Calculated properties

At the SCAN+rVV10 level, neutral fluorine at an interstitial site in monoclinic MgZn5O6 (space group Pm, No. 6) (relative to the pure elements, supercell of 24 atoms) (remark: doubtful: it includes the strain energy of another functional's geometry) shows a ΔEf of -0.37 eV. According to LDA, tetragonal YTi2S4I (space group P4/mmm, No. 123) has a calculated energy band gap of 0.00 eV. At the r2SCAN level, a (100)-oriented tetragonal Zr6C2N surface (space group P42/mnm, No. 136) (thickness t = 10.8 Å) shows a vacuum work function of 2.97 eV. According to PBEsol, orthorhombic Y5AgZn2 (space group Fmmm, No. 69) has a density of electronic states g(E) within roughly 0.4 eV on either side of the Fermi level of 1.146 states/eV per atom.